formula  system  method  remark  mean electronic dielectric constant
P21/c monoclinic ZrO2 with 6.25% La and 6.25% Ga cation-site substitution and 3.12% compensating O-site vacancies  stress-free, one quasi-random Zr28La2Ga2O62 cell  DFT (LDA)  not checked against measurements  5.19
P42/nmc-phase HfO2 whose cation sites are 9.38% Mn and whose O sites are 4.69% vacant, the vacancies compensating the dopant  stress-free, one quasi-random Hf29Mn3O61 cell  r2SCAN+rVV10  not checked against measurements; the tetragonal cell is distorted, and is tetragonal only on average  4.71